According to r²SCAN, HfMg$_3$Sc$_4$ (space group #123) has a hyperbolic window width of 0.00 eV and an absorptive part ε$_2$ of the interband dielectric function averaged from 800 to 2500 nm of 36. At the r²SCAN level, Al$_4$Ag$_4$Y$_3$ (space group #71) shows a hyperbolic window width of 0.00 eV and an absorptive part ε$_2$ of the interband dielectric function averaged from 800 to 2500 nm of 35. According to r²SCAN, CuAuSb2 (space group Amm2) has a hyperbolic window width of 0.00 eV and an absorptive part ε$_2$ of the interband dielectric function averaged from 800 to 2500 nm of 33. At the r²SCAN level, Al$_5$PtSc$_6$ (space group #65) shows a hyperbolic window width of 0.00 eV and an absorptive part ε$_2$ of the interband dielectric function averaged from 800 to 2500 nm of 37. At the r²SCAN level, AlNb$_5$Ta$_2$ (space group #139) shows a hyperbolic window width of 0.00 eV and an absorptive part ε$_2$ of the interband dielectric function averaged from 800 to 2500 nm of 61. At the r²SCAN level, Mg6Ag2Al (space group Immm) shows a hyperbolic window width of 0.00 eV and an absorptive part ε$_2$ of the interband dielectric function averaged from 800 to 2500 nm of 76. According to r²SCAN, TiGe (space group #63) has a hyperbolic window width of 0.00 eV and an absorptive part ε$_2$ of the interband dielectric function averaged from 800 to 2500 nm of 35. According to r²SCAN, InCu$_2$PdSc$_4$ (space group #166) has a hyperbolic window width of 0.00 eV and an absorptive part ε$_2$ of the interband dielectric function averaged from 800 to 2500 nm of 22. According to r²SCAN, Ga$_2$PtSc$_3$ (space group #123) has a hyperbolic window width of 0.00 eV and an absorptive part ε$_2$ of the interband dielectric function averaged from 800 to 2500 nm of 38. At the r²SCAN level, Ag$_3$HfSc$_4$ (space group #123) shows a hyperbolic window width of 0.00 eV and an absorptive part ε$_2$ of the interband dielectric function averaged from 800 to 2500 nm of 31. According to r²SCAN, InAu$_3$La$_2$ (space group #69) has a hyperbolic window width of 0.00 eV and an absorptive part ε$_2$ of the interband dielectric function averaged from 800 to 2500 nm of 38. According to r²SCAN, HfScB$_4$ (space group #191) has a hyperbolic window width of 0.00 eV and an absorptive part ε$_2$ of the interband dielectric function averaged from 800 to 2500 nm of 9.1. According to r²SCAN, Ga$_2$Au$_5$Sr (space group #71) has a hyperbolic window width of 0.00 eV and an absorptive part ε$_2$ of the interband dielectric function averaged from 800 to 2500 nm of 41. At the r²SCAN level, Ga$_5$Pt$_3$Ca$_2$ (space group #72) shows a hyperbolic window width of 0.00 eV and an absorptive part ε$_2$ of the interband dielectric function averaged from 800 to 2500 nm of 39. According to r²SCAN, NbTa$_4$Zr (space group #164) has a hyperbolic window width of 0.00 eV and an absorptive part ε$_2$ of the interband dielectric function averaged from 800 to 2500 nm of 22. According to r²SCAN, Al$_2$Mn$_2$LaC (space group #123) has a hyperbolic window width of 0.00 eV and an absorptive part ε$_2$ of the interband dielectric function averaged from 800 to 2500 nm of 31. According to r²SCAN, InNi$_2$La (space group #51) has a hyperbolic window width of 0.00 eV and an absorptive part ε$_2$ of the interband dielectric function averaged from 800 to 2500 nm of 43. At the r²SCAN level, Ca8Mg2Zn (space group C2/m) shows a hyperbolic window width of 0.00 eV and an absorptive part ε$_2$ of the interband dielectric function averaged from 800 to 2500 nm of 28. According to r²SCAN, Al$_2$Au$_3$Mg$_3$ (space group #193) has a hyperbolic window width of 0.00 eV and an absorptive part ε$_2$ of the interband dielectric function averaged from 800 to 2500 nm of 60. At the r²SCAN level, Sn$_2$AuIrLa (space group #11) shows a hyperbolic window width of 0.00 eV and an absorptive part ε$_2$ of the interband dielectric function averaged from 800 to 2500 nm of 28. According to r²SCAN, Zr2Cu4As5 (space group I4/mmm) has a hyperbolic window width of 0.00 eV and an absorptive part ε$_2$ of the interband dielectric function averaged from 800 to 2500 nm of 39. At the r²SCAN level, Al$_6$ZnAg$_5$ (space group #65) shows a hyperbolic window width of 0.00 eV and an absorptive part ε$_2$ of the interband dielectric function averaged from 800 to 2500 nm of 53. At the r²SCAN level, PdMnTi$_4$ (space group #123) shows a hyperbolic window width of 0.00 eV and an absorptive part ε$_2$ of the interband dielectric function averaged from 800 to 2500 nm of 46. At the r²SCAN level, Ir$_5$TaTi$_6$ (space group #65) shows a hyperbolic window width of 0.00 eV and an absorptive part ε$_2$ of the interband dielectric function averaged from 800 to 2500 nm of 44.